DFT results

crystal, system, method, remark, result
amorphous In-Ga mixed oxide with a molar In-to-Ga ratio of 1:2, "O atom (bonded to 1 In and 2 Ga; to 1 In and 3 Ga without the defect; 1.79 Å from the defect) at an O vacancy (charge +2; the missing O was bonded to 3 Ga; nearest metals Ga at 1.8 Å, Ga at 2.1 Å, Ga at 2.8 Å, In at 3.1 Å and Ga at 3.5 Å)", r²SCAN, such values missed their lab check; a learned potential made the glass, oxygen-17 quadrupolar coupling C_Q 4.45 MHz; quadrupolar asymmetry 0.29
"amorphous mixed oxide of indium, gallium and zinc in the atomic proportions 5:1:3", "O atom (bonded to 3 In and 1 Zn; 3.59 Å from the defect) at interstitial H (charge -1; as a hydroxyl; nearest metals In at 2.5 Å, In at 2.5 Å, Zn at 2.5 Å, In at 2.6 Å and In at 2.7 Å)", LAK on r2SCAN geometries, "such values missed their lab check; a learned potential made the glass; it may ionize in a larger cell; metals trap two of the electrons, and in HSE06 such forms are almost never as stable as charge +1; includes a lasting rearrangement of the glass", oxygen-17 quadrupolar coupling C_Q -2.33 MHz
amorphous In-Ga oxide (In:Ga = 2:1), "O atom (bonded to 1 In and 2 Ga; to 2 In and 2 Ga without the defect; 2.75 Å from the defect) at interstitial H (charge +1; as a hydroxyl; nearest metals In at 2.4 Å, In at 2.4 Å, In at 3.0 Å, Ga at 3.1 Å and Ga at 3.1 Å)", HSE06 on r2SCAN geometries, such values missed their lab check; a learned potential made the glass, oxygen-17 quadrupolar coupling C_Q 4.93 MHz
"amorphous mixed oxide of indium, gallium and zinc in the atomic proportions 2:3:1", "O atom (bonded to 2 In and 1 Ga; 2.56 Å from the defect) at interstitial H (charge +1; as a hydroxyl; nearest metals In at 2.5 Å, In at 2.6 Å, In at 2.8 Å, In at 2.9 Å and Ga at 3.1 Å)", HSE06 on r2SCAN geometries, such values missed their lab check; a learned potential made the glass, oxygen-17 quadrupolar coupling C_Q 6.51 MHz
"amorphous mixed oxide of indium, gallium and zinc in the atomic proportions 2:1:3", "O atom (bonded to 1 In, 1 Ga and 2 Zn; to 1 In, 1 Ga and 1 Zn without the defect; 2.69 Å from the defect) at interstitial H (charge -1; as a hydroxyl; nearest metals Ga at 2.3 Å, Zn at 2.6 Å, Ga at 2.6 Å, In at 2.8 Å and In at 2.8 Å)", r²SCAN, "such values missed their lab check; a learned potential made the glass; metals trap two of the electrons, and in HSE06 such forms are almost never as stable as charge +1; includes a lasting rearrangement of the glass; the sign means little, as η is near 1", oxygen-17 quadrupolar coupling C_Q 2.57 MHz; quadrupolar asymmetry 0.98
amorphous InGaZnO₄ with a low mass density of 4.75 g cm⁻³, "O atom (bonded to 1 Ga and 2 Zn; 2.67 Å from the defect) at an O vacancy holding two H (charge 0; as two H on metals; the missing O was bonded to 1 In and 3 Zn; nearest metals Zn at 1.8 Å, In at 1.9 Å, Zn at 2.0 Å, Zn at 3.2 Å and Zn at 3.2 Å)", HSE06 on r2SCAN geometries, such values missed their lab check; a learned potential made the glass; includes a lasting rearrangement of the glass, oxygen-17 quadrupolar coupling C_Q 5.55 MHz
amorphous In₂O₃, "O atom (bonded to 3 In; 3.96 Å from the defect) at an O vacancy holding two H (charge 0; as two H on metals; the missing O was bonded to 4 In; nearest metals In at 2.1 Å, In at 2.2 Å, In at 2.4 Å, In at 2.9 Å and In at 3.9 Å)", r²SCAN, such values missed their lab check; a learned potential made the glass, oxygen-17 quadrupolar coupling C_Q 4.76 MHz; quadrupolar asymmetry 0.46
amorphous Ga₂O₃, "O atom (bonded to 3 Ga at 1.88 to 1.95 Å), pristine structure from quench run 6", HSE06 on r2SCAN geometries, such values missed their lab check; a learned potential made the glass, oxygen-17 quadrupolar coupling C_Q 5.82 MHz
amorphous In-Ga mixed oxide with a molar In-to-Ga ratio of 1:5, "O atom (bonded to 1 In and 2 Ga; 2.80 Å from the defect) at interstitial H (charge -1; as H on metal; nearest metals Ga at 1.6 Å, Ga at 2.9 Å, In at 3.4 Å, In at 3.4 Å and Ga at 3.5 Å)", r²SCAN, such values missed their lab check; a learned potential made the glass; usually not the lowest form at this charge, oxygen-17 quadrupolar coupling C_Q 5.49 MHz; quadrupolar asymmetry 0.33
"amorphous mixed oxide of indium, gallium and zinc in the atomic proportions 1:3:6", "O atom (bonded to 2 Ga and 1 Zn; 2.64 Å from the defect) at an O vacancy with one H 3.7 Å away (charge -1; as H on metal; the missing O was bonded to 1 Ga and 3 Zn; the metals nearest to the vacant site are Ga at 1.3 Å, Ga at 1.7 Å, Zn at 2.3 Å, Zn at 3.3 Å and Zn at 3.4 Å)", LAK on r2SCAN geometries, "such values missed their lab check; a learned potential made the glass; metals trap two of the electrons, and in HSE06 such forms are almost never as stable as charge +1", oxygen-17 quadrupolar coupling C_Q 5.43 MHz
amorphous Ga-Zn mixed oxide with a molar Ga-to-Zn ratio of 1:1, "O atom (bonded to 2 Ga and 1 Zn at 1.84 to 1.95 Å), pristine structure from quench run 6", HSE06 on r2SCAN geometries, such values missed their lab check; a learned potential made the glass, oxygen-17 quadrupolar coupling C_Q 4.62 MHz
"amorphous mixed oxide of indium, gallium and zinc in the atomic proportions 3:2:1", "O atom (bonded to 1 In and 2 Ga; 2.65 Å from the defect) at interstitial H (charge +1; as a hydroxyl; nearest metals Ga at 2.2 Å, Ga at 2.4 Å, Zn at 2.5 Å, In at 3.0 Å and In at 3.0 Å)", LAK on r2SCAN geometries, such values missed their lab check; a learned potential made the glass, oxygen-17 quadrupolar coupling C_Q 5.89 MHz